Calculated properties

AlN in non-crystalline form, reaction Al-N + H2 → Al-H + H-N of one molecule with one Al-N bond, for one 2.04 Å bond chosen for a low-energy transition state, attacked Al bonded to 4 N, leaving N bonded to 4 Al at 87°, 114° and 116° to that bond by transition-state theory on r²SCAN+rVV10 (remark: not checked against measurements; a learned potential made the glass; no tunnelling or back reaction) => base-10 logarithm of the ZPE-inclusive rate prefactor in s⁻¹ at 25 °C 12.1, base-10 logarithm of the ZPE-inclusive rate prefactor in s⁻¹ at 400 °C 12.2, base-10 logarithm of the ZPE-inclusive rate prefactor in s⁻¹ at 900 °C 12.1
dehydrated amorphous SiO₂ with strained, exposed Si sites and 1.4 free OH/nm², C atom (bonded to 3 H and N; one of 2 alike) of intact adsorbed 1,3-dimethylimidazol-2-ylidene, surface coverage 0.69 nm⁻² by HSE06 ΔSCF on r²SCAN+rVV10 geometries (remark: not checked against measurements; one small patch, and a learned potential made the glass; the surface is metastable, as it has a lower form) => core-level C 1s binding-energy shift (relative to C bonded to 3 H and N in gaseous IMe) 0.59 eV
the reaction RhCl(CO)2(g) + 1/3 Al(CH3)3(g) → Rh(s) + 1/3 AlCl3(g) + 1/2 C2H6(g) + 2 CO(g) by CCSD(T) with measured sublimation enthalpies => change in enthalpy on reaction, ΔH, at 298 K -1.73 eV
the aqueous cleavage of the Ga-N bond of Ga(OH)2(H2O)-NH2 (a cluster model of GaN) by HF, 3 further explicit waters, etchant at 1 mol/L, a path on which the metal first binds the new group by ωB97M-V/SMD//B3LYP-D4 (remark: this method missed its lab check; includes the metal's uptake of water; the metal may hold too few waters) => E_elec(RC) rel. to isolated reactants -47.4 kJ/mol, relative electronic energy of TS1 (Ga–F formation and 3 H transfers, separated reactants taken as zero) -37.7 kJ/mol, relative electronic energy of the intermediate with the bond uncleaved and a new ligand other than water at the metal center (separated reactants = 0) -75.0 kJ/mol, electronic energy change from the isolated reactants to transition state 2 (Ga-N bond dissociation) -29.2 kJ/mol, electronic energy of the post-reaction complex with respect to the separated reactants -79.0 kJ/mol
bare MgO(100), Cl atom (bonded to Al, and to Mg of the surface) of intact adsorbed AlMe2Cl, coverage 0.71 per nm² by r²SCAN+rVV10 => d_Cl-Al 2.22 angstrom, chlorine–magnesium bond distance to the surface 2.57 angstrom, z − z(top heavy atom of the adsorbate-free surface) 2.6 angstrom
Ta at the (21-31) twin boundary in hcp Ru, most stable site, one solute atom per 0.93 nm² by DFT-r2SCAN => smallest Ta-Ru spacing around the Ta solute 2.53 angstrom, net Bader charge of the Ta solute 1.42 e, magnetic moment of the Ta solute (Hirshfeld) 0.00 μ_B, Voronoi cell volume of the Ta solute 16.4 Å3
cubic BAs (F-43m), Sb on B's site, neutral, 1e20 defects/cm³ by r²SCAN + T-matrix and Boltzmann transport (remark: this method missed its lab check; rough, as its electronic state depends on the k-points; rough, as an atom is too loosely held to be harmonic) => average inverse phonon lifetime due to defects at 1.5 THz 20 ns⁻¹, average inverse phonon lifetime due to defects at 2 THz 150 ns⁻¹, average inverse phonon lifetime due to defects at 3 THz 31 ns⁻¹, average inverse phonon lifetime due to defects at 4 THz 76 ns⁻¹, average inverse phonon lifetime due to defects at 6 THz 74 ns⁻¹, average inverse phonon lifetime due to defects at 8 THz 83 ns⁻¹
decomposition of surface-bound TiCl to Ti* and Cl* on Si-terminated C54 TiSi₂ (111) by RPBE//rev-vdW-DF2 (remark: this method puts whole depositions too far uphill) => ΔrE for separately adsorbed species 1.23 eV
gas-phase reaction Hf(NMe2)4 + H2S → Hf(NMe2)3(SH) + HNMe2 by transition-state theory on r²SCAN-D4//PBE0-D3(BJ) (remark: not checked against measurements; the reactants first form a complex; the barrier from the reactants' complex may be much higher) => common logarithm of the pseudo-unimolecular rate constant in s⁻¹ at 200 °C with the co-reactant at 100 Pa 3.1, common logarithm of the pseudo-unimolecular rate constant in s⁻¹ at 300 °C with the co-reactant at 100 Pa 2.9, common logarithm of the pseudo-unimolecular rate constant in s⁻¹ at 400 °C with the co-reactant at 100 Pa 2.8
bare TiN(100), reaction SiH4 → SiH3* + H* (dissociative adsorption), 1.16 nm² cell by r²SCAN+rVV10 (remark: not checked against measurements; its electronic state is in doubt) => E_ads of the unreacted molecule (negative = bound) -0.48 eV, reaction energy from separated reactants to product -0.28 eV
amorphous In-Ga oxide (In:Ga = 1:5), O atom (bonded to 3 Ga; 3.13 Å from the defect) at interstitial H (charge +1; as a hydroxyl; nearest metals Ga at 2.3 Å, Ga at 2.4 Å, Ga at 2.5 Å, In at 3.1 Å and In at 3.2 Å) by HSE06 on r²SCAN geometries (remark: such values missed their lab check; a learned potential made the glass) => oxygen-17 quadrupolar coupling C_Q 4.97 MHz
dissociation of adsorbed (CH₃)₃CN into adsorbed CH₃C(CH₂)(CH₃)N and H on Mo(110) by RPBE//rev-vdW-DF2 (remark: not checked against measurements) => ΔrE for separately adsorbed species -0.01 eV
clean W(110), H2O adsorbed on a full inhibitor layer of ethanol (bound by EtOH → C2H5O* + ½ H2; 6.7 per nm²), 1.48 nm² periodic slab, gas held at 10 Pa by transition-state theory on optB88-vdW//r²SCAN+rVV10 (remark: r2SCAN+rVV10 missed its lab check on layers' densities and losses; includes a rearrangement of the surface) => log10(equilibrium coverage) of the molecularly adsorbed species at 250 °C, as a fraction of sites and with reactions neglected -9.2
InGaZnO4 (R3m) with Sn on 6.25% of the In sites (7.7×10²⁰ cm⁻³), crystal with Ga and Zn in separate layers, periodic array of neutral dopants, at the undoped r2SCAN lattice, no spin-orbit coupling by TASK on r²SCAN geometries (remark: not checked against measurements) => zone-folding-corrected Fermi velocity ratio vF(doped)/vF(undoped band) 0.98, Bloch spectral weight of the unfolded band at the Fermi level EF 97 %, site-projected band weight on Sn (Fermi surface) 3.6 %, fraction of the band on the replaced host atom prior to doping, at the Fermi surface 1.7 %
gas-phase dissociative ionization e⁻ + Si(nPr)F2 → SiF2 + nPr⁺ (rearranged) + 2 e⁻ by B2GP-PLYP-D3(BJ)//ωB97X-D3(BJ) (remark: not checked against measurements) => 0 K thermochemical threshold energy 8.83 eV
4H-carborundum, Al-for-Si substitution (AlSi), 4H polytype, charge -1, on the Si site with 4 C at 1.89 to 1.90 Å, atom: C with 3 Si at 1.85 Å and 1 Al at 1.97 Å, 2.0 Å from the defect by PBEsol ΔSCF on r²SCAN geometries (remark: such values missed their lab check) => C 1s binding energy shift with respect to the corresponding site in the pristine bulk -1.02 eV, ΔEB(C 1s) relative to the perfect-crystal C site average -0.99 eV
diamond cubic elemental silicon, substitutional Tl (TlSi), defects of charge -1 at 1 × 10²⁰ cm⁻³, no scattering by free electrons or holes by PBEsol (partly with r²SCAN force constants) + T-matrix and Boltzmann transport (remark: the same calculation in r2SCAN missed its lab check on dopants that give free carriers) => phonon thermal conductivity at 200 K 65.5 W/mK, phonon thermal conductivity at 400 K 41.0 W/mK, phonon thermal conductivity at 600 K 30.0 W/mK
hydrogen interstitial (H_i) in amorphous InGaZnO₄, mean across sites by DD-PBE0 (remark: a learned potential made the glass; not checked against measurements) => thermodynamic transition level (+1/-1) below EC (only the hydride considered at q = -1) -0.50 eV
a-Si₃N₄ with an areal density of 4.3 per nm² for NH₂ and 4.3 per nm² for NH, (cyclopentadienyl)tris(dimethylamido)hafnium adsorbed on a full inhibitor layer of acetic acid (bound by AcOH + NH2* → C2H3O2* + NH3; 4.3 per nm²), less one molecule per cell,, 1.16 nm² periodic slab model by transition-state theory on r²SCAN+rVV10 (remark: not checked against measurements; one patch of a glass that a learned potential made; the slab has a lower form; with estimated vibrations) => Arrhenius activation energy for molecular desorption (250 °C) 0.82 eV, log₁₀ of the Arrhenius prefactor for desorption of the intact molecule, in s⁻¹, at 250 °C 19.1, lg(k_des/s⁻¹), molecular desorption, T = 150 °C 9.3, lg(k_des/s⁻¹), molecular desorption, T = 250 °C 11.2, lg(k_des/s⁻¹), molecular desorption, T = 350 °C 12.4
free-standing (211) slab of antipolar orthorhombic (Pbca) ZrO₂ with 5 cation layers, 10.1 × 5.3 × 5.1 Å cell setting, +1.5% equibiaxial strain, adsorbate-free by one-shot HSE06 on r²SCAN+rVV10 orbitals and geometries (remark: not checked against measurements) => surface formation energy (mean of both faces, relative to the equally strained crystal) 1.21 J m⁻², energy relative to the unstrained bulk monoclinic (P21/c) phase 429.8 meV per cation, energy of the equally strained parent crystal relative to the unstrained bulk monoclinic (P21/c) phase 75.3 meV per cation
Ga-doped wurtzite Al₀.₇₅Sc₀.₂₅N with Ga on 8.33% of cation sites, (0001) film, +1% biaxial strain, Al₃₂Sc₁₂Ga₄N₄₈ SQS cell, homogeneous polarization switching via the h-BN-like structure by DFT-PBEsol => spontaneous polarisation along c, taken as half the switched charge 110.7 μC/cm2
wurtzite AlN co-doped with Mg (8.33% of cation sites) and Ti (8.33% of cation sites), (0001) epitaxial film, +3% biaxial strain, alloy modeled by one Al₄₀Mg₄Ti₄N₄₈ SQS by DFT-r2SCAN (remark: the same calculation in r2SCAN+rVV10 missed its lab check) => εxx^∞ (x ⊥ c) 4.66, εzz^∞ (z ∥ c) 4.96
transition state of the gas-phase silylation Ru(CH3)Cp(CO)2 + SiH4 → Ru(SiH3)(CH3)(CO)2 + CpH, on the singlet surface by ωB97X-D3(BJ) => imaginary frequency magnitude 736 cm⁻¹, length of the additional Ru-H bond between the two reactants 1.60 angstrom, Mayer bond order (MBO) of the additional Ru–H bond linking the reactants 0.60, Hirshfeld charge of the first reactant fragment 0.11 e
bare GaN(10-10), C atom (in CH3O; bonded to 3 H and O) of reacted MeOH (split into CH3O (on Ga) and H (on N)), coverage 1.01 per nm² by r²SCAN ΔSCF on r²SCAN+rVV10 geometries (remark: its lab check passed, but had no case like this; other products may be lower) => C 1s binding energy (referenced to the vacuum level of the adsorbate-free surface, calibrated to one measured line) 290.25 eV
gaseous NH3, name: ammonia by r²SCAN-D4//ωB97X-D3(BJ) => adiabatic ionisation potential (AIP) 9.93 eV
pair of neutral O and La atoms in vacuum, lowest electronic state found, classical scattering, repulsive part of the potential, vs. center-of-mass energy by scalar-relativistic LDA (remark: not checked against measurements) => diffusion cross section at 100 eV 2.93 Å², diffusion cross section at 300 eV 1.87 Å², diffusion cross section at 1000 eV 0.925 Å²
reaction Ir(acac)(CO)2(g) + 1/2 chd(g) → Ir(s) + Hacac(g) + 1/2 C6H6(g) + 2 CO(g), Hacac: acetylacetone (enol), acac: acetylacetonate, chd: 1,3-cyclohexadiene by RPBE//rev-vdW-DF2 (remark: this method missed its lab check, putting depositions too far uphill) => ΔE_rxn (electronic) 1.05 eV, Gibbs reaction energy at 200 °C, all gases at 1 bar each -0.51 eV, Gibbs reaction energy at 300 °C, all gases at 1 bar each -0.80 eV, Gibbs reaction energy at 400 °C, all gases at 1 bar each -1.08 eV
Al(pentane-2,4-dionato)(CH₃)₂ adsorbate on CoAl(110) with mixed Al/Co termination, acac: acetylacetonate by detailed balance with unit sticking on rev-vdW-DF2 (remark: this method missed its lab check on binding energies) => lg(k_des/s⁻¹) at T = 200 °C -0.2, lg(k_des/s⁻¹) at T = 300 °C 3.7, lg(k_des/s⁻¹) at T = 400 °C 6.3
gas-phase dissociation SnF4(NMe3) → SnF4 + NMe3 by r²SCAN-D4//ωB97X-D3(BJ) (remark: not checked against measurements) => bond strength (BDE, 0 K) 1.51 eV
third transition state in the aqueous oxidation of the Ge-Si bond of GeH(SiH3)2-SiH3 (a cluster model of SiGe) by HO2⁻, 3 further explicit waters, etchant at 1 mol/L, multistep oxidation; at this point: Ge-O forms and O-O breaks by ωB97M-V/SMD//B3LYP-D4 => IAO charge on the central Ge atom -0.49 e, IAO partial charge of the leaving silicon atom 1.02 e, Wiberg bond index (WBI) for the incipient Ge–O bond 0.10
surface reaction C₂H₅_ads → CH₃CH_ads + H_ads on IrAl(110), Al/Ir termination by harmonic transition-state theory on optB88-vdW//rev-vdW-DF2 (remark: the same calculation in rev-vdW-DF2 missed its lab check on barriers) => log10 of the forward rate constant in s⁻¹ at 200 °C 7.7, log10 of the forward rate constant in s⁻¹ at 300 °C 8.5, log10 of the forward rate constant in s⁻¹ at 400 °C 9.2, log10 of the reverse rate coefficient in s⁻¹ per surface site at 300 °C, for unit coverages of the reacting species 7.6
(Ga2Al)≡N• dangling bond near the Si₃N₄/polar Al₀.₂₅Ga₀.₇₅N interfaces, 1.0 Å into the Al0.25Ga0.75N from interface 2, the N face, (000-1), of Al0.25Ga0.75N against Si3N4, total charge 0, reaction: N• + H2 → N-H + H by DFT-HSE06 (remark: one path at one site in one model; the dangling bond's spin starts on another atom; the bonds that change differ from those named; the released atom ends up bonded, not free; an end point may not be fully relaxed; more than one step, with one saddle converged; the path dips below its start; not checked against measurements) => forward barrier height 0.23 eV